Simulation summary

crystal, system, theory, remark, minimum Mo(ads)-Mo(surf) bond distance [Å], shortest Mo–Si bond length between adsorbate and surface [Å], shortest F–Si bond length between adsorbate and surface [Å], shortest F–Mo bond length between adsorbate and surface [Å], longest intra-adsorbate Mo-F bond length [Å]
MoF5* on Si-terminated Mo3Si(110) precovered by N(CH3)2* at 3.0 nm⁻², A = 1.35 nm², rev-vdW-DF2, "the layer rearranges into a higher form than its reference, and a lower one may exist", 2.66, 2.66, 1.82, 2.24, 2.13